Simulation summary

r²SCAN predicts that a suspended (111)-oriented film, 2.45 nm in thickness, of CoSi₂ in Fm-3m, no. 225 (24 atomic layers thick, terminated on each side by Si 0.77 Å above the next Co plane before relaxation, current in the [1-21] direction at 300 K) (remark: not checked against measurements) has a ballistic conductance per width (Fermi level shifted by -0.2 eV) of 25.9 G₀/nm, a ballistic conductance per width (Fermi level shifted by -0.1 eV) of 24.3 G₀/nm, a ballistic conductance per width (Fermi level shifted by +0.1 eV) of 23.3 G₀/nm and a ballistic conductance per width (Fermi level shifted by +0.2 eV) of 21.2 G₀/nm.

rev-vdW-DF2//r2SCAN+rVV10 predicts that the removal of one surface atom as Rh(g) on clean Rh(100) (cell area 1.15 nm²) (remark: not checked against measurements; an upper bound) has a removal energy (at the easiest site found, with any ligands taken from the surface) of 6.83 eV.

rev-vdW-DF2 on r2SCAN+rVV10 geometries predicts that one H2 molecule in amorphous GeS2 (remark: not checked against measurements; a learned potential made the glass; in some cells the top is approximate, as no saddle converged, or one of the path's saddles is unconfirmed, so the barrier may be too low) has a barrier to permeation (highest point of the easiest path through the glass, relative to the free gas, median over 5 cells) of 0.18 eV and a barrier to diffusion (highest point of the easiest path through the glass, relative to the lowest site, median over 5 cells) of 0.27 eV.

PBE0-D3(BJ)//ωB97X-D3(BJ) gives a ligand-exchange intermediate for GaF₃(g) + AlCl₃(g) → GaClF₂(g) + AlCl₂F(g) (singlet state, after bond formation but before bond cleavage) (remark: not checked against measurements) an enthalpy at 298 K relative to the separated reactants of -181.8 kJ/mol.

PBE0-D3(BJ) on r2SCAN+rVV10 geometries predicts that the reaction Ti-O + H2O → Ti-OH + H-O of one molecule with one Ti-O bond in vitreous TiSi₂O₆ (one representative site: d(Ti–O) = 1.79 Å, ∠Ti–O–Si = 165°, attacked Ti neighbors 4 O, leaving O neighbors 1 Si + 1 Ti) (remark: the same calculation in r2SCAN+rVV10 missed its lab check on reaction energies; a learned potential made the glass; other bonds change too; the search is unsure in glasses with a metal; the attacked bond doesn't fully break; counted from a lower form of the glass) has a reaction energy (from the free gas and the empty glass, negative if favourable) of 0.20 eV.

r2SCAN+rVV10 predicts that initially bare TiN(100), after replacing 1.4 N per nm² by 3 F each (0.71 nm² cell) has a work function of 4.30 eV and a change in work function from the unmodified surface of 1.50 eV.

r2SCAN ΔSCF on r2SCAN+rVV10 geometries predicts that a B atom (bonded to 3 F, and to O of the surface) of intact adsorbed BF3 on p(2×2)-O/Ir(111) (0.25 ML, fcc hollow) (0.98 nm⁻² coverage) (remark: its lab check passed, but had no case like this; a bond of the surface opens) has a core-level B 1s binding energy (from the Fermi level, calibrated to one measured line) of 192.40 eV.

r2SCAN on r2SCAN+rVV10 geometries gives a surface O atom (bonded to 2 Ru, and to Si of the adsorbate; 0.5 Å above the adsorbate-free surface's top heavy atom) beside reacted Si2Cl6 (split into Cl4Si2 (on O and Ru) and 2 × Cl (on Ru)) on Ru(0001), with a quarter layer of O in hcp hollows (2×2) (coverage 0.99 per nm²) (remark: other products may be lower) a Bader charge of O (ground state) of -1.35 e and a Bader charge of O (with the core hole, counting its charge) of -0.88 e.

r2SCAN+rVV10 predicts that wurtzite AlN with Lu on 33.3% of the cation sites ((0001) film at -3% biaxial strain, one quasi-random Al32Lu16N48 cell) has a volume per cation site of 23.55 Å³, a c/a ratio of 1.641, a mean internal parameter u of 0.3787 and a mean in-plane stress (positive if tensile) of -9.2 GPa.

r2SCAN+rVV10 gives a 5-layer stack of WSe2 in AbA BcB CbC BaB AbA stacking (sites labeled bottom to top, uppercase for anions and lowercase for cations) (remark: not checked against measurements) a mean electrostatic potential at layer 2's atoms minus layer 1's (from the bottom) of -39.4 mV, an electron transfer upward from layer 1 to layer 2 of 1.33 ×10¹² cm⁻², a mean electrostatic potential at layer 3's atoms minus layer 2's (from the bottom) of -0.9 mV, an electron transfer upward from layer 2 to layer 3 of -0.03 ×10¹² cm⁻², a mean electrostatic potential at layer 4's atoms minus layer 3's (from the bottom) of -47.7 mV and an electron transfer upward from layer 3 to layer 4 of 1.45 ×10¹² cm⁻².

ωB97M-V without VV10//ωB97X-D3(BJ) gives gaseous NbI5 (name: niobium pentaiodide) (remark: not checked against measurements) a mean static electronic polarizability of 35.2 Å³.

HSE predicts that regular Al-O bond near the a-Al₂O₃/a-In₃GaZn₂O₈ interface (2.8 Å into the amorphous Al2O3 from interface 2, total charge 0, reaction: Al-O + H2 → Al-H + H-O) (remark: one path at one site in one model; not checked against measurements) has a forward barrier of 0.56 eV.

PBE0-D3(BJ)//ωB97X-D3(BJ) gives gaseous TaCl3(OEt) (name: trichloro(ethoxo)tantalum) (remark: not checked against measurements) a vertical ionization energy of 7.14 eV, an adiabatic ionization energy of 6.31 eV, a vertical electron affinity of 0.78 eV, an adiabatic electron affinity of 1.38 eV and an anion vertical detachment energy of 2.22 eV.

rev-vdW-DF2 gives the decomposition of surface-bound CH₂NH₂ to surface-bound CH₂ and NH₂ on silicon-terminated NiSi₂(111) a C-N distance in the transition state (breaking bond) of 2.20 Å, a magnitude of the transition state's imaginary frequency (rigid slab) of 362 cm-1, a net Bader charge on the adsorbate in the transition state of -1.11 e and a zero-point correction to the forward barrier of -0.10 eV.

harmonic transition-state theory on rev-vdW-DF2 predicts that CH₃C(C)NCCHN* dissociation into CH₃C(C)NC* and HCN* on the Al/Co-terminated CoAl(110) surface (remark: this method missed its lab check on barriers; the program warned about an electronic state) has a log10 of the backward rate constant in s⁻¹ (300 °C, per site at unit coverages) of -2.4.

RPBE//rev-vdW-DF2 predicts that H2O adsorbed on Si-terminated tetragonal MoSi2(112) precovered with 14.5 O per nm² (1.24 nm² cell) (remark: the same calculation in rev-vdW-DF2 missed its lab check on clean surfaces; the surface itself rearranges; the layer has a lower arrangement that the search missed; may include a further rebuilding of the surface) has an adsorption energy (negative if bound) of -0.66 eV and a change in adsorption energy from the clean surface (positive if weaker) of -0.52 eV.